DFT results

compound & space group & case & functional & remark & result \\
\hline
monoclinic HfO2 & P21/c & P on O's site, on the O site with 3 Hf neighbours at a mean 2.08 Å, net spin 0 μB at charge +1 and 1 μB at charge 0 & DD-r2SCAN & it has rearranged away from the named sites; a lower electronic state was found; one charge is never the lowest (negative U); such values missed their lab check & E_rel (q = +1, from the q = 0 geometry) 2.27 eV; electron–phonon coupling strength (Huang–Rhys factor) in charge state +1, from the geometry of charge state 0 48; 1D effective phonon energy ħΩ, charge +1, +1/0 CCD 45 meV; E_rel (q = 0, from the q = +1 geometry) 1.91 eV; electron–phonon coupling strength (Huang–Rhys factor) in charge state 0, from the geometry of charge state +1 71; 1D effective phonon energy ħΩ, charge 0, +1/0 CCD 24 meV \\
Si & - & arsenic interstitial defect (As_{i}), total magnetization (μB): 1 for q = 0, 0 for q = -1 & hybrid DFT (HSE06) & such values missed their lab check & E_rel (q = 0, from the q = -1 geometry) 0.15 eV; E_rel (q = -1, from the q = 0 geometry) 0.11 eV \\
α-quartz SiO2 & - & substitutional tin impurity at the silicon site (Sn_{Si}), total magnetization (μB): 0 for q = 0, 1 for q = -1 & DD-r2SCAN & the same atoms are lower as another defect; such values missed their lab check & E_rel (q = 0, from the q = -1 geometry) 2.33 eV; E_rel (q = -1, from the q = 0 geometry) 1.85 eV \\
GaN & - & substitutional silicon impurity at the gallium site neighboring a nitrogen-site vacancy (Si_{Ga}–V_{N}), total magnetization (μB): 0 for q = +2, 1 for q = +1 & HISS & the pair isn't bound at some charges; such values missed their lab check & E_rel (q = +2, from the q = +1 geometry) 0.73 eV; electron–phonon coupling strength (Huang–Rhys factor) in charge state +2, from the geometry of charge state +1 24; 1D effective phonon energy ħΩ, charge +2, +2/+1 CCD 27 meV; E_rel (q = +1, from the q = +2 geometry) 0.73 eV; electron–phonon coupling strength (Huang–Rhys factor) in charge state +1, from the geometry of charge state +2 23; 1D effective phonon energy ħΩ, charge +1, +2/+1 CCD 28 meV \\
beta-Si3N4 & P6_3/m & substitutional iridium impurity at the silicon site (Ir_{Si}), total magnetization (μB): 1 for q = 0, 2 for q = -1 & DD-r2SCAN & the spin is unsure; such values missed their lab check & E_rel (q = 0, from the q = -1 geometry) 0.77 eV; electron–phonon coupling strength (Huang–Rhys factor) in charge state 0, from the geometry of charge state -1 14; 1D effective phonon energy ħΩ, charge 0, 0/-1 CCD 44 meV; E_rel (q = -1, from the q = 0 geometry) 0.77 eV; electron–phonon coupling strength (Huang–Rhys factor) in charge state -1, from the geometry of charge state 0 15; 1D effective phonon energy ħΩ, charge -1, 0/-1 CCD 42 meV \\
GaAs & - & iridium interstitial defect (Ir_{i}), total magnetization (μB): 1 for q = +2, 2 for q = +1 & hybrid DFT (HSE06) & the spin is unsure; such values missed their lab check & E_rel (q = +2, from the q = +1 geometry) 0.11 eV; electron–phonon coupling strength (Huang–Rhys factor) in charge state +2, from the geometry of charge state +1 7.4; 1D effective phonon energy ħΩ, charge +2, +2/+1 CCD 13 meV; E_rel (q = +1, from the q = +2 geometry) 0.11 eV; electron–phonon coupling strength (Huang–Rhys factor) in charge state +1, from the geometry of charge state +2 7.6; 1D effective phonon energy ħΩ, charge +1, +2/+1 CCD 14 meV \\
4H-SiC & - & carbon divacancy (V_{C}–V_{C}), first defect on the hexagonal (h) and second on the cubic (k) C site, net magnetic moment 0 μB when the charge is +2 and 1 μB when it is +1 & DFT (r2SCAN) & such values missed their lab check & E_rel (q = +2, from the q = +1 geometry) 0.48 eV; electron–phonon coupling strength (Huang–Rhys factor) in charge state +2, from the geometry of charge state +1 11; 1D effective phonon energy ħΩ, charge +2, +2/+1 CCD 39 meV; E_rel (q = +1, from the q = +2 geometry) 0.53 eV; electron–phonon coupling strength (Huang–Rhys factor) in charge state +1, from the geometry of charge state +2 11; 1D effective phonon energy ħΩ, charge +1, +2/+1 CCD 43 meV \\
α-Al2O3 & - & substitutional selenium impurity at the oxygen site (Se_{O}), net spin moment: 1 μB for charge +3, 0 μB for charge +2, metastable defect configuration for charge +3 & DD-r2SCAN & one charge is never the lowest (negative U); such values missed their lab check & E_rel (q = +3, from the q = +2 geometry) 1.41 eV; electron–phonon coupling strength (Huang–Rhys factor) in charge state +3, from the geometry of charge state +2 31; 1D effective phonon energy ħΩ, charge +3, +3/+2 CCD 37 meV; E_rel (q = +2, from the q = +3 geometry) 1.73 eV; electron–phonon coupling strength (Huang–Rhys factor) in charge state +2, from the geometry of charge state +3 36; 1D effective phonon energy ħΩ, charge +2, +3/+2 CCD 41 meV \\
Ge & - & antimony–vacancy pair (E center) (Sb_{Ge}–V_{Ge}), total magnetization (μB): 2 for q = -1, 1 for q = -2 & hybrid DFT (HSE06) & the spin is unsure; depends on the cell's size; such values missed their lab check & E_rel (q = -1, from the q = -2 geometry) 0.05 eV; electron–phonon coupling strength (Huang–Rhys factor) in charge state -1, from the geometry of charge state -2 4.9; 1D effective phonon energy ħΩ, charge -1, -1/-2 CCD 11 meV; E_rel (q = -2, from the q = -1 geometry) 0.07 eV; electron–phonon coupling strength (Huang–Rhys factor) in charge state -2, from the geometry of charge state -1 5.6; 1D effective phonon energy ħΩ, charge -2, -1/-2 CCD 12 meV \\
InGaZnO4 & P2/m & substitutional selenium impurity at the oxygen site (Se_{O}), ordered cations, at the O site with nearest neighbours 1 Ga + 3 In (d_avg = 2.15 Å), spin moment 0 μB in the +4 charge state and 1 μB in the +3 charge state & DD-r2SCAN & it has rearranged away from the named sites; one charge is never the lowest (negative U); an unsure charge correction; such values missed their lab check & E_rel (q = +4, from the q = +3 geometry) 2.21 eV; electron–phonon coupling strength (Huang–Rhys factor) in charge state +4, from the geometry of charge state +3 54; 1D effective phonon energy ħΩ, charge +4, +4/+3 CCD 39 meV; 1D effective phonon energy ħΩ, charge +3, +4/+3 CCD 22 meV \\
c-In2O3 & - & oxygen-site vacancy neighboring a hydrogen interstitial defect (V_{O}–H_{i}), net spin moment: 1 μB for charge +2, 0 μB for charge +1, metastable defect configuration for charge +1 & DFT (r2SCAN) & one charge is never the lowest (negative U); the pair isn't bound at some charges; from an extrapolated curve; such values missed their lab check & E_rel (q = +1, from the q = +2 geometry) 0.29 eV; electron–phonon coupling strength (Huang–Rhys factor) in charge state +1, from the geometry of charge state +2 9.3 \\
monoclinic ZrO2 & P21/c & Ru on Zr's site, net spin 0 μB at charge -2 and 1 μB at charge -3 & hybrid DFT (HSE06) & a lower electronic state was found; one charge is never the lowest (negative U); from an extrapolated curve; such values missed their lab check & E_rel (q = -3, from the q = -2 geometry) 2.12 eV \\